Calculated properties

YBCO (YBa2Cu3O7), +0.5% biaxial strain in the (001) plane | r2SCAN+D3(BJ) | density of states within about 0.4 eV of the Fermi level: 0.255 states/eV per atom
cobalt digermanide in Cmce, [010] axis strained by +1%, remaining dimensions unchanged | PBEsol | density of states within about 0.4 eV of the Fermi level: 0.417 states/eV per atom | energy relative to the unstrained cell: 1.019 meV/atom | uniaxial stress, positive in tension: 2.530 GPa
Pt$_8$GeSi$_3$ in P2/m | PBEsol | density of states within about 0.4 eV of the Fermi level: 0.260 states/eV per atom | shear modulus (Hill average): 74.61 GPa | Young's modulus (Hill average): 201.5 GPa
Al$_2$Mo$_3$Ti$_3$C$_4$ in P3m1, under biaxial strain of +2% in the (10-10) plane | PBE | density of states within about 0.4 eV of the Fermi level: 0.459 states/eV per atom | energy relative to the unstrained cell: 11.59 meV/atom | mean in-plane stress, positive in tension: 7.323 GPa
Al$_6$N$_5$As in Cm | PBEsol | density of states within about 0.4 eV of the Fermi level: 0.024 states/eV per atom
Pt$_4$Se$_7$Te in Cm | LAK | density of states within about 0.4 eV of the Fermi level: 0.250 states/eV per atom
SrZn13 in Fm-3c, -2% biaxial strain in the (001) plane | PBEsol | density of states within about 0.4 eV of the Fermi level: 0.153 states/eV per atom | energy relative to the unstrained cell: 9.295 meV/atom | mean in-plane stress, positive in tension: -4.517 GPa
Ga4NPAs2 in Amm2, Imm2 order with 50% unlike pairs | PBEsol (remark: doubtful) | density of states within about 0.4 eV of the Fermi level: 0.112 states/eV per atom
orthorhombic dinickel silicide, [001] axis strained by +1%, remaining dimensions unchanged | PBEsol | density of states within about 0.4 eV of the Fermi level: 0.421 states/eV per atom | energy relative to the unstrained cell: 1.049 meV/atom | uniaxial stress, positive in tension: 3.449 GPa
La-123 (La-123), -1% [001] uniaxial strain | PBE (remark: doubtful) | density of states within about 0.4 eV of the Fermi level: 0.385 states/eV per atom
TiNb$_2$N$_3$ in P2/m, in the unit cell of Hf$_2$TiN$_3$ | PW91 | density of states within about 0.4 eV of the Fermi level: 0.533 states/eV per atom
WMo2TiSe8 in P-6m2 | PBE+D3(BJ) | density of states within about 0.4 eV of the Fermi level: 0.186 states/eV per atom
rock-salt hafnium nitride in Fm-3m | LAK | density of states within about 0.4 eV of the Fermi level: 0.291 states/eV per atom
Ni$_8$GeSi$_3$ in Pm, -3.6% [001] uniaxial strain | PBEsol | density of states within about 0.4 eV of the Fermi level: 0.407 states/eV per atom
V$_3$Ti$_4$N$_7$ in C2/m, -1% [100] uniaxial strain | r2SCAN | density of states within about 0.4 eV of the Fermi level: 0.441 states/eV per atom | energy relative to the unstrained cell: 1.278 meV/atom | uniaxial stress, positive in tension: -4.243 GPa
NaYPd10 in P6/mmm, -1.6% uniaxial strain along [0001] | PBEsol | density of states within about 0.4 eV of the Fermi level: 0.815 states/eV per atom | energy relative to the unstrained cell: 2.675 meV/atom | uniaxial stress, positive in tension: -3.298 GPa
violarite (FeNi2S4) in Fd-3m, -1.5% biaxial strain in the (110) plane, other dimensions held | PBE | density of states within about 0.4 eV of the Fermi level: 0.514 states/eV per atom
Sn$_3$Eu in P4/mmm | r2SCAN | density of states within about 0.4 eV of the Fermi level: 0.674 states/eV per atom | largest spin moment on one atom: 6.485 μB
Nb$_5$TaTiN$_7$ in I4mm, external pressure of 4 GPa | PW91 | density of states within about 0.4 eV of the Fermi level: 0.444 states/eV per atom
NbWMo2Se8 in P-6m2 | TPSS | density of states within about 0.4 eV of the Fermi level: 0.233 states/eV per atom
Hf3ReS4Se4 in P3m1, at 4 GPa | optB88-vdW | density of states within about 0.4 eV of the Fermi level: 0.337 states/eV per atom | largest spin moment on one atom: 0.001 μB
Cd$_5$Th$_3$ in Cmcm, in the unit cell of Th$_3$Tl$_5$ | r2SCAN | density of states within about 0.4 eV of the Fermi level: 0.982 states/eV per atom
Pd$_2$Mg$_2$LiNaH$_6$ in P-3m1 | PBEsol | density of states within about 0.4 eV of the Fermi level: 0.133 states/eV per atom
Ti$_3$HfSi$_4$ in P2$_1$/m | PBEsol | density of states within about 0.4 eV of the Fermi level: 0.381 states/eV per atom | energy relative to the Pm order with 30% unlike pairs: 3.075 meV/atom
MoWTe$_4$ in P2$_1$/m, +1.5% [100]/[010] shear strain | PBE+D3(BJ) | density of states within about 0.4 eV of the Fermi level: 0.334 states/eV per atom | energy relative to the unstrained cell: 0.910 meV/atom | shear stress: 0.802 GPa
ReMoW$_2$S$_8$ in P3m1, under biaxial strain of +1.6% in the (11-20) plane, other dimensions fixed | optB88-vdW | density of states within about 0.4 eV of the Fermi level: 0.257 states/eV per atom
V$_2$TiHfO$_8$ in Cmm2, under biaxial strain of -2% in the (010) plane | PBEsol | density of states within about 0.4 eV of the Fermi level: 0.360 states/eV per atom | spin polarisation near the Fermi level: 85.86 % | largest spin moment on one atom: 0.969 μB | energy relative to the unstrained cell: 17.71 meV/atom | mean in-plane stress, positive in tension: -13.73 GPa
Pt$_6$Si$_5$ in P2$_1$/m, -2% [010] uniaxial strain | SCAN | density of states within about 0.4 eV of the Fermi level: 0.143 states/eV per atom
TiHf$_2$N$_3$ in C2/m, ordered Immm structure | LDA | density of states within about 0.4 eV of the Fermi level: 0.381 states/eV per atom
Ruddlesden–Popper bilayer strontium ruthenate in I4/mmm, -2.4% [001] uniaxial strain | PBEsol | density of states within about 0.4 eV of the Fermi level: 0.427 states/eV per atom | spin polarisation near the Fermi level: -16.98 % | largest spin moment on one atom: 1.273 μB | energy relative to the unstrained cell: 4.187 meV/atom | uniaxial stress, positive in tension: -5.304 GPa
TaBe$_{12}$ in I4/mmm, under biaxial strain of +1.5% in the (100) plane | PBEsol | density of states within about 0.4 eV of the Fermi level: 0.190 states/eV per atom | mean in-plane stress, positive in tension: 5.314 GPa
NiNa$_2$Cl$_4$ in I4$_1$/amd, spin-unpolarized | PBE (remark: doubtful) | density of states within about 0.4 eV of the Fermi level: 0.934 states/eV per atom